Calculations on Pt4CaGe12 (Im-3, No. 204) with DFT-r2SCAN yield a principal EFG component V_zz at the Pt site of 6.30 ×10²¹ V/m² and an EFG asymmetry parameter η at the Pt site of 0.00.
With r2SCAN + SOC, we obtain for GdCsTe4 (P4/nbm, No. 125) a magnetocrystalline anisotropy K of 0.18 MJ/m³ and a magnetocrystalline anisotropy energy of 0.25 meV per magnetic atom.
With DFT-r2SCAN, we obtain for AuRhCa4 (P4/mmm, No. 123) a principal EFG component V_zz at the Au site of -1.96 ×10²¹ V/m², an EFG asymmetry parameter η at the Au site of 0.00, an Au quadrupolar coupling constant C_Q (absolute value) of 26.0 MHz and a frequency of the uppermost Au NQR line of 13.0 MHz.
Calculations on Si substituting for Al in Al14Ca11O32 (C2, No. 5) (Wyckoff 4c, x = 0.02, y = 0.13, z = 0.29, in the chemical potential limit that most favors the defect) with r2SCAN with HSE06 band edges yield an E_f(q = -1, E_F = E_VBM) of 6.69 eV.
With DFT-r2SCAN, we obtain for Sr5Ba (C2/m, No. 12) a Ba-5d N(E_F) per eV per Ba atom of 0.40 and a Sr-4d N(E_F) per eV per Sr atom of 0.24.
Calculations on PtPdAgF6 (P4_2nm, No. 102) with r2SCAN shifted to the HSE06 gap yield an optical constant n at 589 nm of 0.91.
Calculations on IrGdSi3 (I4mm, No. 107) with DFT-r2SCAN yield an Ir quadrupolar coupling constant C_Q (absolute value) of 203 MHz and a frequency of the uppermost Ir NQR line of 101 MHz.
With DFT-r2SCAN, we obtain for NbP4O12 (C2/c) (at 600 K) a 50% thermal conductivity accumulation frequency of 56 cm^-1 and a 90% thermal conductivity accumulation frequency of 950 cm^-1.